First-principles data

- CaMg2LaAg4 (R-3m), neutral Ag-on-Ca antisite, 32-atom cell: HISS density of electronic states g(E) within roughly 0.4 eV on either side of the Fermi level 0.444 states/eV per atom
- Li3Ti4O8 (C2/m): LDA density of electronic states g(E) within roughly 0.4 eV on either side of the Fermi level 0.256 states/eV per atom
- Fe4PtNi3 (P4/mmm), Pd substituting for Ni (site 1 of 3), 1 in 12: r2SCAN density of electronic states g(E) within roughly 0.4 eV on either side of the Fermi level 0.620 states/eV per atom, spin polarization around the Fermi energy -55.96 %, net spin magnetisation per cell 56.43 μB, largest atomic spin magnetic moment 3.091 μB
- 1T-TaS2 (P-3m1), Hf substituting for Ta, 1 in 9: r2SCAN-L density of electronic states g(E) within roughly 0.4 eV on either side of the Fermi level 0.459 states/eV per atom